Computed values

amorphous SiO2 with 4.1 OH per nm², dichlorobis(cyclopentadienyl)hafnium adsorbed on a full inhibitor layer of bis(dimethylamino)dimethylsilane (bound by SiMe2(NMe2)2 + H* → SiC4H12N* + C2H7N; 2.1 per nm²), 1.45 nm² cell by HSE06-D3(BJ)//r²SCAN+rVV10 (remark: not checked against measurements; one patch of a glass that a learned potential made; the slab has a lower form) → molecular adsorption energy (negative if bound) -0.96 eV